We ran r2SCAN on Sb substituted at the Ti position in non-crystalline TiSi (sample mean, one value per site) (remark: not checked against measurements; a learned potential made the glass; only 2 sites gave a value; sites were chosen for an easy hop of the host's atom) and found that its hopping barrier to a neighbouring vacant Ti site is 0.57 eV.